At the DFT-HSE06 level, CaMn2(P2O7)2 in #1 shows a sizes of the largest moments within atomic spheres (Mn) of 3.33 μB.
At the DFT-r2SCAN level, intermetallic Y2Rh2Sn in #15 shows an interband ε2 (0.5 eV) of 58, an interband ε2 (0.75 eV) of 46, an interband ε2 (1 eV) of 31, an interband ε2 (1.25 eV) of 25, an interband ε2 (1.5 eV) of 23 and an interband ε2 (2 eV) of 17.
At the DFT-r2SCAN level, intermetallic Y4MgAl2 in #166 shows a shear modulus of 30.0 GPa, a Young's modulus of 75.3 GPa, a Poisson ratio of 0.25, a density of 3.81 g/cm³, a hydrostatic bulk modulus of 50.9 GPa and a universal anisotropy index of 0.27.
At the DFT-r2SCAN level, the sodium lead fluoride Na3PbF7 in #8 shows a hole mass (at 4° from the normal to the ab plane) of 2.3 m_e, a hole mass (along b) of 6.8 m_e and a hole mass (at 4° from a) of 16 m_e.
According to DFT-r2SCAN, Mg6NiCu in Amm2 has a mean Bader basin volume (Mg) of 9.3 Å³, a mean Bader basin volume (Ni) of 41.3 Å³ and a mean Bader basin volume (Cu) of 37.9 Å³.
At the r2SCAN+rVV10 level, the potassium barium neptunium sulfide K2BaNp2S7 in #139 shows a distance to the next valence band of its spin of 0.44 eV.
At the DFT-r2SCAN level, the magnesium hafnium zirconium nitride MgHf2ZrN4 in #74 shows a nearest neighbours (Hf–N) of 2.23 Å, a nearest neighbours (Mg–N) of 2.25 Å and a nearest neighbours (Zr–N) of 2.27 Å.
At the DFT-r2SCAN level, Ba2AuGeSi2 in #69 shows an interband ε2 (3 eV) of 12 and an interband ε2 (5 eV) of 7.5.